DFT results

clean w-ZnO(10-10), reaction AlMe2(OiPr) → AlMe(OiPr)* + Me* (dissociative adsorption), 1.34 nm² cell; transition-state theory on ωB97M-V//r2SCAN+rVV10 (remark: r2SCAN+rVV10 missed its lab check on barriers); lg(k/s⁻¹), adsorbed state → TS, at 100 °C 9.2; lg(k/s⁻¹), adsorbed state → TS, at 200 °C 9.9; lg(k/s⁻¹), adsorbed state → TS, at 300 °C 10.3; lg(k/s⁻¹), adsorbed state → TS, at 400 °C 10.6
clean titanium (0001) surface, reaction H2O → OH* + H* (dissociative adsorption), 1.19 nm² cell; transition-state theory on RPBE//r2SCAN+rVV10 (remark: r2SCAN+rVV10 missed its lab check on barriers; its electronic state is in doubt; r2SCAN+rVV10's magnetism here may be an artefact); lg(k/s⁻¹), adsorbed state → TS, at 100 °C 9.8; lg(k/s⁻¹), adsorbed state → TS, at 200 °C 10.2; lg(k/s⁻¹), adsorbed state → TS, at 300 °C 10.5; lg(k/s⁻¹), adsorbed state → TS, at 400 °C 10.7
clean buckled-dimer Ge(100)-p(2×2), reaction Ti(NMe2)3* → Ti(NMe2)2* + NMe2* (further dissociation; following Ti(NMe2)4 → Ti(NMe2)3* + NMe2*; the grafted Ti is bonded to one Ge of the surface), 1.28 nm² cell; transition-state theory on RPBE//r2SCAN+rVV10 (remark: not checked against measurements; the reference surface isn't in its lowest form); decadic logarithm of the kinetic constant for passing over the barrier, k in s⁻¹, at 100 °C -26.5; decadic logarithm of the kinetic constant for passing over the barrier, k in s⁻¹, at 200 °C -18.1; decadic logarithm of the kinetic constant for passing over the barrier, k in s⁻¹, at 300 °C -12.7; decadic logarithm of the kinetic constant for passing over the barrier, k in s⁻¹, at 400 °C -8.9
bare anatase TiO2(101), reaction ZnEt* → Zn* + Et* (further dissociation; following ZnEt2 → ZnEt* + Et*; the grafted Zn is bonded to two O of the surface), 1.16 nm² cell; transition-state theory on ωB97M-V//r2SCAN+rVV10 (remark: not checked against measurements; a lower path may exist); decadic logarithm of the kinetic constant for passing over the barrier, k in s⁻¹, at 100 °C -4.9; decadic logarithm of the kinetic constant for passing over the barrier, k in s⁻¹, at 200 °C -1.3; decadic logarithm of the kinetic constant for passing over the barrier, k in s⁻¹, at 300 °C 1.0; decadic logarithm of the kinetic constant for passing over the barrier, k in s⁻¹, at 400 °C 2.7
OH-terminated α-Al2O3(0001) with a bridging-OH coverage of 15.3 per nm², reaction (O)2Al(OiPr)* + H2O → (O)2Al(OH)* + iPrOH (co-reactant's ligand exchange; following O-H* + AlMe2(OiPr) → O-AlMe(OiPr)* + CH4 and then O-H* + O-AlMe(OiPr)* → (O)2Al(OiPr)* + CH4; the grafted Al is bonded to two O and one OH of the surface), 1.37 nm² cell; transition-state theory on rev-vdW-DF2//r2SCAN+rVV10 (remark: r2SCAN+rVV10 missed its lab check on barriers; the products lie above the transition state); lg(k/s⁻¹), adsorbed state → TS, at 300 °C 6.6; lg(k/s⁻¹), adsorbed state → TS, at 400 °C 7.5
Si(100)-2×1 slab with the dangling bond of every dimer atom saturated by one H, reaction Si-H* + Si3H8 → Si-SiH2(SiH3)* + SiH4 (ligand exchange on a hydrogen-ended surface), 1.18 nm² cell; transition-state theory on rev-vdW-DF2//r2SCAN+rVV10 (remark: not checked against measurements); log10(kf/s⁻¹) at 300 °C starting from the adsorbed pre-reaction complex -6.5; log10(kf/s⁻¹) at 400 °C starting from the adsorbed pre-reaction complex -3.8
Ru(10-10) whose terrace holds 6.5 Cl atoms per nm², etch step *RuO3 + *Cl → RuO3Cl(g) (the Ru is an adatom, and takes Cl from the terrace), 0.92 nm² cell; transition-state theory on rev-vdW-DF2//r2SCAN+rVV10 (remark: not checked against measurements; a higher saddle may lie on the way; its electronic state is in doubt; r2SCAN+rVV10's magnetism here may be an artefact; the products lie above the transition state); decimal logarithm of the rate constant for surmounting the barrier (s⁻¹) at T = 25 °C 5.2; decimal logarithm of the rate constant for surmounting the barrier (s⁻¹) at T = 250 °C 8.0; decimal logarithm of the rate constant for surmounting the barrier (s⁻¹) at T = 600 °C 9.5
GaAs(110) surface, no adsorbates or surface termination groups, reaction H2S → SH* + H* (dissociative adsorption), 1.35 nm² cell; transition-state theory on RPBE//r2SCAN+rVV10 (remark: r2SCAN+rVV10 missed its lab check on barriers); lg(k/s⁻¹), adsorbed state → TS, at 300 °C 5.2; lg(k/s⁻¹), adsorbed state → TS, at 400 °C 6.3
α-cristobalite SiO2(101) with 4.9 single silanols per nm², reaction O-H* + B(OMe)3 → O-B(OMe)2* + MeOH (first ligand exchange), 1.63 nm² cell; transition-state theory on r2SCAN+rVV10 (remark: this method missed its lab check on barriers); log10(kf/s⁻¹) at 100 °C starting from the adsorbed pre-reaction complex -1.0; log10(kf/s⁻¹) at 200 °C starting from the adsorbed pre-reaction complex 1.7; log10(kf/s⁻¹) at 300 °C starting from the adsorbed pre-reaction complex 3.3; log10(kf/s⁻¹) at 400 °C starting from the adsorbed pre-reaction complex 4.5
Ge monolayer on Si(001)-(2×1), bare except at the reaction site, reaction SiH2Cl* → SiH2* + Cl* (decomposition of an adsorbed fragment; the group's Cl moves to a surface Ge atom that is three or more bonds from its site, and its Si atom bonds to a surface Ge atom that is two bonds from its site) at the two atoms of one dimer (Ge-SiH2Cl and Ge-Cl), 2.36 nm² cell; transition-state theory on RPBE//r2SCAN+rVV10 (remark: r2SCAN+rVV10 missed its lab check on barriers; the reference surface relaxed to a lower form); decadic logarithm of the kinetic constant for passing over the barrier, k in s⁻¹, at 400 °C 4.8; decadic logarithm of the kinetic constant for passing over the barrier, k in s⁻¹, at 600 °C 6.4; decadic logarithm of the kinetic constant for passing over the barrier, k in s⁻¹, at 800 °C 7.4; decadic logarithm of the kinetic constant for passing over the barrier, k in s⁻¹, at 1000 °C 8.1
BaF2(111), ligand transfer F* + AlCl(CH3)2 → CH3* + AlFCl(CH3), which hands CH3 to a top Ba atom (originally bonded to 7 F), 1.48 nm² cell; transition-state theory on RPBE//r2SCAN+rVV10 (remark: r2SCAN+rVV10 missed its lab check on barriers; a higher saddle may lie on the way; a lower path may exist); log10 of the rate coefficient in s⁻¹ for crossing the activation barrier from the adsorbed state, 150 °C -18.1; log10 of the rate coefficient in s⁻¹ for crossing the activation barrier from the adsorbed state, 250 °C -12.1; log10 of the rate coefficient in s⁻¹ for crossing the activation barrier from the adsorbed state, 350 °C -8.0
InP(110) surface without adsorbates, reaction Bi (adatom) + P (top layer) → Bi (top layer) + P (adatom) (an adatom's exchange into the top layer), 1.47 nm² cell; transition-state theory on HSE06-D3(BJ)//r2SCAN+rVV10 (remark: not checked against measurements); decadic logarithm of the kinetic constant for passing over the barrier, k in s⁻¹, at 400 °C 4.0; decadic logarithm of the kinetic constant for passing over the barrier, k in s⁻¹, at 550 °C 5.7; decadic logarithm of the kinetic constant for passing over the barrier, k in s⁻¹, at 700 °C 6.8
otherwise clean GaP(110), reaction C2H5* → H* + C2H4(g) (β-hydride elimination; the group's β H atom goes to a surface P atom that is bonded to its site) at two bonded surface atoms (Ga-C2H5 and bare P), 1.25 nm² cell; transition-state theory on rev-vdW-DF2//r2SCAN+rVV10 (remark: not checked against measurements); decadic logarithm of the kinetic constant for passing over the barrier, k in s⁻¹, at 400 °C 5.0; decadic logarithm of the kinetic constant for passing over the barrier, k in s⁻¹, at 550 °C 6.4; decadic logarithm of the kinetic constant for passing over the barrier, k in s⁻¹, at 700 °C 7.3
bare Co(0001), reaction OMe* → O* + CH3* (ligand's decomposition on a metal; following MeOH → OMe* + H), 0.84 nm² cell; transition-state theory on r2SCAN+rVV10 (remark: not checked against measurements); decadic logarithm of the kinetic constant for passing over the barrier, k in s⁻¹, at 100 °C -6.8; decadic logarithm of the kinetic constant for passing over the barrier, k in s⁻¹, at 200 °C -2.6; decadic logarithm of the kinetic constant for passing over the barrier, k in s⁻¹, at 300 °C 0.2; decadic logarithm of the kinetic constant for passing over the barrier, k in s⁻¹, at 400 °C 2.2
a-Si3N4 (NH2 areal density = 4.3 nm⁻², NH areal density = 4.3 nm⁻²), etch step (*N)2SiF2 + HF(g) → (*N)SiF3 + *NH (HF breaking the Si-N back bond; once the site has reacted with 1 HF), at the Si that starts bonded to F at 1.59, F at 1.61, N at 1.73 and N at 1.75 Å, whose 1.73 Å bond breaks, 1.16 nm² cell; transition-state theory on HSE06-D3(BJ)//r2SCAN+rVV10 with a ωB97M-V cluster correction (remark: r2SCAN+rVV10 missed its lab check on barriers; a proton is already shared or passed in the adsorbed state; its edge-sharing tetrahedra may be unusually reactive; one patch of a glass that a learned potential made; one site of one small amorphous model; the surface is metastable, as it has a lower form); log₁₀[k(25 °C)/s⁻¹] for reaction from the adsorbed complex -12.0; log₁₀[k(250 °C)/s⁻¹] for reaction from the adsorbed complex -1.2; log₁₀[k(600 °C)/s⁻¹] for reaction from the adsorbed complex 4.5
clean rhenium (0001) surface, reaction WCl5 → WCl4* + Cl* (dissociative adsorption), 1.05 nm² cell; transition-state theory on RPBE//r2SCAN+rVV10 (remark: r2SCAN+rVV10 missed its lab check on barriers; a barrierless path may exist; a lower path may exist); lg(k/s⁻¹), adsorbed state → TS, at 100 °C 11.6; lg(k/s⁻¹), adsorbed state → TS, at 200 °C 11.7; lg(k/s⁻¹), adsorbed state → TS, at 300 °C 11.8; lg(k/s⁻¹), adsorbed state → TS, at 400 °C 11.9
hydroxylated monoclinic ZrO2(001), with 7.5 bridging OH per nm², reaction O-H* + TaCl5 → O-TaCl4* + HCl (first ligand exchange), 1.07 nm² cell; transition-state theory on RPBE//r2SCAN+rVV10 (remark: r2SCAN+rVV10 missed its lab check on barriers; a higher saddle may lie on the way; a lower path may exist; the saddle may be that of another motion); log k (k in s⁻¹) for crossing the barrier from an intermediate, 100 °C 0.2; log k (k in s⁻¹) for crossing the barrier from an intermediate, 200 °C 3.1; log k (k in s⁻¹) for crossing the barrier from an intermediate, 300 °C 5.0; log k (k in s⁻¹) for crossing the barrier from an intermediate, 400 °C 6.4
otherwise clean AlN(10-10), reaction Ga(CH3)2* → GaCH3* + CH3* (decomposition of an adsorbed fragment; the group's CH3 moves to a surface Al atom that is three or more bonds from its site, and its Ga atom bonds to a surface N atom that is two bonds from its site) at two bonded surface atoms (Al-H and N-Ga(CH3)2), 1.23 nm² cell; transition-state theory on rev-vdW-DF2//r2SCAN+rVV10 (remark: r2SCAN+rVV10 missed its lab check on barriers); decadic logarithm of the kinetic constant for passing over the barrier, k in s⁻¹, at 1100 °C 11.5; decadic logarithm of the kinetic constant for passing over the barrier, k in s⁻¹, at 1350 °C 11.6; decadic logarithm of the kinetic constant for passing over the barrier, k in s⁻¹, at 1600 °C 11.7
bare Pt(111), reaction CoCp(CO)2 → Co(C5H5)(CO)* + CO* (dissociative adsorption), 1.07 nm² cell; transition-state theory on RPBE//r2SCAN+rVV10 (remark: r2SCAN+rVV10 missed its lab check on barriers; a structure isn't fully relaxed; its electronic state is in doubt); lg(k/s⁻¹), adsorbed state → TS, at 100 °C 8.2; lg(k/s⁻¹), adsorbed state → TS, at 200 °C 9.2; lg(k/s⁻¹), adsorbed state → TS, at 300 °C 9.9; lg(k/s⁻¹), adsorbed state → TS, at 400 °C 10.3
YF3 (010) surface, ligand transfer F* + Sn(acac)2 → acac* + SnF(acac), which hands acac to a top Y atom (originally bonded to 8 F), 1.66 nm² cell; transition-state theory on ωB97M-V//r2SCAN+rVV10 (remark: r2SCAN+rVV10 missed its lab check on barriers; a lower path may exist; the products lie above the transition state); log10 of the first-order rate constant in s⁻¹ for barrier crossing from an intermediate at 150 °C 6.7; log10 of the first-order rate constant in s⁻¹ for barrier crossing from an intermediate at 250 °C 7.8; log10 of the first-order rate constant in s⁻¹ for barrier crossing from an intermediate at 350 °C 8.6
Ge(001)-(2×1), bare except at the reaction site, reaction H* + H* → H2(g) (recombinative desorption) at facing atoms of two dimer rows (Ge-H and Sn-H), 2.56 nm² cell; transition-state theory on rev-vdW-DF2//r2SCAN+rVV10 (remark: r2SCAN+rVV10 missed its lab check on barriers); decadic logarithm of the kinetic constant for passing over the barrier, k in s⁻¹, at 300 °C 3.6; decadic logarithm of the kinetic constant for passing over the barrier, k in s⁻¹, at 400 °C 5.1; decadic logarithm of the kinetic constant for passing over the barrier, k in s⁻¹, at 500 °C 6.2
otherwise H-terminated diamond(001)-(2×1) surface, reaction PH2* → PH* + H* (decomposition of an adsorbed fragment; the group's H moves to a surface C atom that is bonded to its site) at the two atoms of one dimer (C-PH2 and bare C), 1.01 nm² cell; transition-state theory on rev-vdW-DF2//r2SCAN+rVV10 (remark: r2SCAN+rVV10 missed its lab check on barriers); decadic logarithm of the kinetic constant for passing over the barrier, k in s⁻¹, at 700 °C 10.4; decadic logarithm of the kinetic constant for passing over the barrier, k in s⁻¹, at 900 °C 10.9; decadic logarithm of the kinetic constant for passing over the barrier, k in s⁻¹, at 1100 °C 11.2
clean GaN(10-10), reaction PH3(g) → PH2* + H* (dissociative adsorption; PH2 goes to the Ga atom and H to the N atom) at two top atoms that face each other across a trough (bare Ga and bare N), 1.32 nm² cell; transition-state theory on r2SCAN+rVV10 (remark: this method missed its lab check on barriers); lg(k/s⁻¹), adsorbed state → TS, at 700 °C 11.9; lg(k/s⁻¹), adsorbed state → TS, at 900 °C 12.1; lg(k/s⁻¹), adsorbed state → TS, at 1100 °C 12.2
clean AlAs(001)-c(4×4)β, reaction PH2C(CH3)3(g) → PHC(CH3)3* + H* (dissociative adsorption) at the two atoms of one dimer (bare As and bare As), the dimer is the middle one of its block, 1.28 nm² cell; transition-state theory on r2SCAN+rVV10 (remark: this method missed its lab check on barriers); log10(kf/s⁻¹) at 400 °C starting from the adsorbed pre-reaction complex -0.4; log10(kf/s⁻¹) at 550 °C starting from the adsorbed pre-reaction complex 2.1; log10(kf/s⁻¹) at 700 °C starting from the adsorbed pre-reaction complex 3.8